Simulation summary

When a Nb dopant on a Hf site neighboring a Mg dopant on a Hf site in m-hafnia (charge -2, spin 1/2, about C1 symmetry, nucleus: O with 1 Nb at 2.04 Å and 2 Hf at 2.04 to 2.14 Å, 2.04 Å from the atom with the most spin) is calculated with HSE06, the principal ¹⁷O hyperfine value (smallest in size) is -4.58 MHz, the principal ¹⁷O hyperfine value (middle in size) is 5.92 MHz, the principal ¹⁷O hyperfine value (largest in size) is 6.47 MHz and the core-polarization part of the isotropic ¹⁷O hyperfine coupling is 1.12 MHz.
We ran HSE06 on a Zn dopant on an Al site neighboring a Hf dopant on an Al site in corundum (aluminum oxide) (charge +1, spin 1/2, about C1 symmetry, nucleus: O with 3 Al at 1.82 to 1.94 Å and 1 Zn at 1.92 Å, 3.09 Å from the atom with the most spin) (remark: HSE06, which gave the structure, may spread the hole too far) and found that its principal ¹⁷O hyperfine value (smallest in size) is 5.33 MHz, its principal ¹⁷O hyperfine value (middle in size) is 5.36 MHz, its principal ¹⁷O hyperfine value (largest in size) is -29.9 MHz and its core-polarization part of the isotropic ¹⁷O hyperfine coupling is 9.60 MHz.
When C on O's site next to Y on Zr's site in monoclinic ZrO2 (space group P21/c) (charge +2, spin 1/2, on the O site with 3 Zr at a mean 2.09 Å, about C1 symmetry, nucleus: O with 1 C at 1.40 Å and 3 Zr at 2.24 to 2.57 Å, 1.4 Å from the atom with the most spin) is calculated with HSE06, the principal ¹⁷O hyperfine value (smallest in size) is 3.27 MHz, the principal ¹⁷O hyperfine value (middle in size) is 6.31 MHz, the principal ¹⁷O hyperfine value (largest in size) is -36.2 MHz and the core-polarization part of the isotropic ¹⁷O hyperfine coupling is 9.78 MHz.
We ran HSE06 on a Mg vacancy neighboring a B dopant on a Mg site in cubic MgO (magnesium oxide) (space group Fm-3m) (charge 0, spin 1/2, about Cs symmetry, nucleus: O with 5 Mg at 2.02 to 2.07 Å, 3.06 Å from the atom with the most spin, mean of 2 alike) (remark: HSE06, which gave the structure, may spread the hole too far) and found that its principal ¹⁷O hyperfine value (smallest in size) is 2.49 MHz, its principal ¹⁷O hyperfine value (middle in size) is 2.52 MHz, its principal ¹⁷O hyperfine value (largest in size) is -17.8 MHz and its core-polarization part of the isotropic ¹⁷O hyperfine coupling is 5.56 MHz.